Simulation summary

| crystal | symmetry | case | theory | remark | substitution energy [eV] |
|---|---|---|---|---|---|
| barium dihydride (BaH<sub>2</sub>) | Fm-3m, No. 225 | K-for-Ba substitution, 1 in 16 | DFT (PBEsol) | - | 2.99 |
| CuCr<sub>2</sub>Se<sub>4</sub> | I4<sub>1</sub>/amd, No. 141 | Fe-for-Cu substitution, 1 in 4 | SevenNet-l3i5 (machine-learned potential) | - | 0.41 |
| In5AlP5As | P3m1 | Ga substituting for Al, 1 in 4 | DFT (PBEsol) | - | 0.41 |
| SnPt3S2Se6 | P3m1 | As substituting for Se (site 6 of 6), 1 in 24 | PET-OMat-S (machine-learned potential) | doubtful: it includes the strain energy of another functional's geometry | 0.46 |
| GeSi<sub>3</sub>C<sub>3</sub>Sn | P3m1, No. 156 | Ga-for-Ge substitution, 1 in 4 | DFT (r2SCAN) | - | -0.29 |
| Zr4CdAlC2 | P-6m2 | Sn substituting for Al, under -0.75% of biaxial strain in the (0001) plane, 1 in 4 | vdW-DF-cx | doubtful: it includes the strain energy of another functional's geometry | -0.95 |
| MoSeTe | P-6m2 | W substituting for Mo (next to 6 Te), 1 in 8 | DFT (PBE) | doubtful: it includes the strain energy of another functional's geometry | 0.61 |
| elemental iron (Fe) | I4/mmm, No. 139 | Al substitutional, 1 in 32 | DFT (PBE) | - | -0.68 |
| InGa<sub>2</sub>N<sub>3</sub> | Cm, No. 8 | Cd-for-In substitution (site 1 of 2), 1 in 4 | PW91 | doubtful: it includes the strain energy of another functional's geometry | 2.03 |
| Sc<sub>2</sub>GaAlO<sub>6</sub> | R3, No. 146 | Ge-for-Ga substitution, 1 in 4 | revPBE | doubtful: it includes the strain energy of another functional's geometry | 2.40 |
| Hf<sub>3</sub>ZrSe<sub>8</sub> | P2/m, No. 10 | S-for-Se substitution (site 2 of 4), 1 in 16 | DFT (LDA) | doubtful: it includes the strain energy of another functional's geometry | -0.56 |
| W<sub>2</sub>SnS<sub>6</sub> | P3m1, No. 156 | As-for-S substitution (site 3 of 6), 1 in 24 | PBE+D3(BJ) | - | 1.75 |
| InAlTe<sub>3</sub> | R-3, No. 148 | Pb-for-Al substitution, 1 in 6 | rev-vdW-DF2 | doubtful: it includes the strain energy of another functional's geometry | 1.25 |
| Sn2S3Se | Ima2 | As substituting for Se, 1 in 4 | PBE+D3 | doubtful: it includes the strain energy of another functional's geometry | 1.54 |
| LaMg<sub>4</sub>Si<sub>3</sub> | P4/mmm, No. 123 | Ge-for-Si substitution (8-fold site), 1 in 12 | PET-OMat-S (machine-learned potential) | - | -0.34 |
| Ta<sub>3</sub>Nb<sub>3</sub>C<sub>2</sub>B<sub>4</sub> | P-3m1, No. 164 | P-for-C substitution, 1 in 6 | DFT (r2SCAN) | - | 0.68 |